| Crystal | Case | Theory | Remark | ε(0/-1) − E_VBM (monolayer WSe2) [eV] |
|---|---|---|---|---|
| O dangling bond with two Hf back bonds close to the interface of amorphous HfO2 on monolayer WSe2 | z = 1.4 Å into amorphous HfO2, with z = 0 at interface 2 | HSE06+D3(BJ) | one site in one model; one charge is only metastable; this method missed its lab check | -1.15 |